Simulation summary

(Mg, Ta) co-doped layered hexagonal AlN with 25% Mg and 12.5% Ta on the cation sites, layers held flat, Al30Mg12Ta6N48 SQS supercell, one configuration, coherent with wurtzite (0001) at 0% biaxial strain
functional: HSE06 on r2SCAN+rVV10 geometries
remark: not checked against measurements
highest occupied level with respect to that of the wurtzite film, using the anions for alignment: 0.41 eV
CBM relative to the wurtzite film's CBM (anion-aligned): -0.75 eV

Sc-doped layered hexagonal AlN (50% of cation sites, layers held flat), Al24Sc24N48 SQS supercell, one configuration, coherent with wurtzite (0001) at -1% biaxial strain
functional: HSE06 on r2SCAN+rVV10 geometries
remark: not checked against measurements
highest occupied level with respect to that of the wurtzite film, using the anions for alignment: 1.26 eV
CBM relative to the wurtzite film's CBM (anion-aligned): -0.80 eV

layered hexagonal (held flat) Al0.75Sc0.25N with Y on 8.33% of the cation sites, clamped to the wurtzite phase's (0001) plane at +1% biaxial strain, one quasi-random Al32Sc12Y4N48 cell
functional: HSE06 on r2SCAN+rVV10 geometries
remark: not checked against measurements
highest occupied level with respect to that of the wurtzite film, using the anions for alignment: 1.24 eV
CBM relative to the wurtzite film's CBM (anion-aligned): -0.56 eV

Sc-doped layered hexagonal GaN (16.7% of cation sites, layers held flat), Ga40Sc8N48 SQS supercell, one configuration, coherent with wurtzite (0001) at +3% biaxial strain
functional: HSE06 on r2SCAN+rVV10 geometries
remark: not checked against measurements
highest occupied level with respect to that of the wurtzite film, using the anions for alignment: 0.53 eV
CBM relative to the wurtzite film's CBM (anion-aligned): 0.31 eV

Mg-doped layered hexagonal ZnO (16.7% of cation sites, layers held flat), Zn40Mg8O48 SQS supercell, one configuration, coherent with wurtzite (0001) at -2% biaxial strain
functional: HSE06 on r2SCAN+rVV10 geometries
remark: not checked against measurements
highest occupied level with respect to that of the wurtzite film, using the anions for alignment: 0.11 eV
CBM relative to the wurtzite film's CBM (anion-aligned): 0.22 eV

Y-doped layered hexagonal Al0.67Sc0.33N (8.33% of cation sites, layers held flat), Al28Sc16Y4N48 SQS supercell, one configuration, coherent with wurtzite (0001) at +2% biaxial strain
functional: HSE06 on r2SCAN+rVV10 geometries
remark: not checked against measurements
highest occupied level with respect to that of the wurtzite film, using the anions for alignment: 0.98 eV
CBM relative to the wurtzite film's CBM (anion-aligned): -0.72 eV

layered hexagonal (held flat) AlN with In on 16.7% of the cation sites, clamped to the wurtzite phase's (0001) plane at -1% biaxial strain, one quasi-random Al40In8N48 cell
functional: HSE06 on r2SCAN+rVV10 geometries
remark: not checked against measurements
highest occupied level with respect to that of the wurtzite film, using the anions for alignment: 0.98 eV
CBM relative to the wurtzite film's CBM (anion-aligned): 0.48 eV

Ga-doped layered hexagonal Al0.75Sc0.25N (16.7% of cation sites, layers held flat), Al28Sc12Ga8N48 SQS supercell, one configuration, coherent with wurtzite (0001) at +3% biaxial strain
functional: HSE06 on r2SCAN+rVV10 geometries
remark: not checked against measurements
highest occupied level with respect to that of the wurtzite film, using the anions for alignment: 0.91 eV
CBM relative to the wurtzite film's CBM (anion-aligned): -0.25 eV

layered hexagonal (held flat) AlN with B on 8.33% of the cation sites, clamped to the wurtzite phase's (0001) plane at -1% biaxial strain, one quasi-random Al44B4N48 cell
functional: HSE06 on r2SCAN+rVV10 geometries
remark: not checked against measurements
highest occupied level with respect to that of the wurtzite film, using the anions for alignment: 1.02 eV
CBM relative to the wurtzite film's CBM (anion-aligned): 0.17 eV

layered hexagonal (held flat) GaN with Lu on 16.7% of the cation sites, clamped to the wurtzite phase's (0001) plane at -1% biaxial strain, one quasi-random Ga40Lu8N48 cell
functional: HSE06 on r2SCAN+rVV10 geometries
remark: not checked against measurements
highest occupied level with respect to that of the wurtzite film, using the anions for alignment: 0.44 eV
CBM relative to the wurtzite film's CBM (anion-aligned): 0.09 eV

Gd-doped layered hexagonal AlN (33.3% of cation sites, layers held flat), Al32Gd16N48 SQS supercell, one configuration, coherent with wurtzite (0001) at +2% biaxial strain
functional: HSE06 on r2SCAN+rVV10 geometries
remark: not checked against measurements; 4f levels left out
highest occupied level with respect to that of the wurtzite film, using the anions for alignment: 0.68 eV
CBM relative to the wurtzite film's CBM (anion-aligned): -0.41 eV

La-doped layered hexagonal Al0.75Sc0.25N (16.7% of cation sites, layers held flat), Al28Sc12La8N48 SQS supercell, one configuration, coherent with wurtzite (0001) at +3% biaxial strain
functional: HSE06 on r2SCAN+rVV10 geometries
remark: not checked against measurements
highest occupied level with respect to that of the wurtzite film, using the anions for alignment: 0.51 eV
CBM relative to the wurtzite film's CBM (anion-aligned): -0.36 eV

layered hexagonal (held flat) AlN with Ca on 8.33% of the cation sites and Si on 8.33% of the cation sites, clamped to the wurtzite phase's (0001) plane at +2% biaxial strain, one quasi-random Al40Ca4Si4N48 cell
functional: HSE06 on r2SCAN+rVV10 geometries
remark: not checked against measurements
highest occupied level with respect to that of the wurtzite film, using the anions for alignment: 0.74 eV
CBM relative to the wurtzite film's CBM (anion-aligned): 0.77 eV

(Mg, Ta) co-doped layered hexagonal AlN with 16.7% Mg and 8.33% Ta on the cation sites, layers held flat, Al36Mg8Ta4N48 SQS supercell, one configuration, coherent with wurtzite (0001) at +3% biaxial strain
functional: HSE06 on r2SCAN+rVV10 geometries
remark: not checked against measurements
highest occupied level with respect to that of the wurtzite film, using the anions for alignment: 0.80 eV
CBM relative to the wurtzite film's CBM (anion-aligned): -0.83 eV

Lu-doped layered hexagonal AlN (33.3% of cation sites, layers held flat), Al32Lu16N48 SQS supercell, one configuration, coherent with wurtzite (0001) at +3% biaxial strain
functional: HSE06 on r2SCAN+rVV10 geometries
remark: not checked against measurements
highest occupied level with respect to that of the wurtzite film, using the anions for alignment: 1.02 eV
CBM relative to the wurtzite film's CBM (anion-aligned): -0.29 eV

Mg-doped layered hexagonal ZnO (33.3% of cation sites, layers held flat), Zn32Mg16O48 SQS supercell, one configuration, coherent with wurtzite (0001) at +1% biaxial strain
functional: HSE06 on r2SCAN+rVV10 geometries
remark: not checked against measurements
highest occupied level with respect to that of the wurtzite film, using the anions for alignment: 0.08 eV
CBM relative to the wurtzite film's CBM (anion-aligned): 0.50 eV

flat-layered hexagonal phase of GaN, with out-of-plane buckling not allowed, film constrained in plane to the (0001) net of the wurtzite phase, equibiaxial strain +2%
functional: HSE06 on r2SCAN+rVV10 geometries
remark: not checked against measurements
highest occupied level with respect to that of the wurtzite film, using the anions for alignment: 0.36 eV
CBM relative to the wurtzite film's CBM (anion-aligned): 0.31 eV

In-doped layered hexagonal AlN (8.33% of cation sites, layers held flat), Al44In4N48 SQS supercell, one configuration, coherent with wurtzite (0001) at -1% biaxial strain
functional: HSE06 on r2SCAN+rVV10 geometries
remark: not checked against measurements
highest occupied level with respect to that of the wurtzite film, using the anions for alignment: 1.32 eV
CBM relative to the wurtzite film's CBM (anion-aligned): 0.68 eV

Y-doped layered hexagonal GaN (33.3% of cation sites, layers held flat), Ga32Y16N48 SQS supercell, one configuration, coherent with wurtzite (0001) at +1% biaxial strain
functional: HSE06 on r2SCAN+rVV10 geometries
remark: not checked against measurements
highest occupied level with respect to that of the wurtzite film, using the anions for alignment: 0.51 eV
CBM relative to the wurtzite film's CBM (anion-aligned): 0.11 eV

Lu-doped layered hexagonal GaN (8.33% of cation sites, layers held flat), Ga44Lu4N48 SQS supercell, one configuration, coherent with wurtzite (0001) at +3% biaxial strain
functional: HSE06 on r2SCAN+rVV10 geometries
remark: not checked against measurements
highest occupied level with respect to that of the wurtzite film, using the anions for alignment: 0.43 eV
CBM relative to the wurtzite film's CBM (anion-aligned): 0.32 eV

B-doped layered hexagonal Al0.67Sc0.33N (8.33% of cation sites, layers held flat), Al28Sc16B4N48 SQS supercell, one configuration, coherent with wurtzite (0001) at -3% biaxial strain
functional: HSE06 on r2SCAN+rVV10 geometries
remark: not checked against measurements
highest occupied level with respect to that of the wurtzite film, using the anions for alignment: 0.18 eV
CBM relative to the wurtzite film's CBM (anion-aligned): -0.33 eV

B-doped layered hexagonal Al0.75Sc0.25N (8.33% of cation sites, layers held flat), Al32Sc12B4N48 SQS supercell, one configuration, coherent with wurtzite (0001) at -2% biaxial strain
functional: HSE06 on r2SCAN+rVV10 geometries
remark: not checked against measurements
highest occupied level with respect to that of the wurtzite film, using the anions for alignment: 0.09 eV
CBM relative to the wurtzite film's CBM (anion-aligned): -0.24 eV

layered hexagonal (held flat) Al0.67Sc0.33N with La on 8.33% of the cation sites, clamped to the wurtzite phase's (0001) plane at 0% biaxial strain, one quasi-random Al28Sc16La4N48 cell
functional: HSE06 on r2SCAN+rVV10 geometries
remark: not checked against measurements
highest occupied level with respect to that of the wurtzite film, using the anions for alignment: 0.81 eV
CBM relative to the wurtzite film's CBM (anion-aligned): -0.82 eV

La-doped layered hexagonal AlN (16.7% of cation sites, layers held flat), Al40La8N48 SQS supercell, one configuration, coherent with wurtzite (0001) at -2% biaxial strain
functional: HSE06 on r2SCAN+rVV10 geometries
remark: not checked against measurements
highest occupied level with respect to that of the wurtzite film, using the anions for alignment: 0.28 eV
CBM relative to the wurtzite film's CBM (anion-aligned): -0.76 eV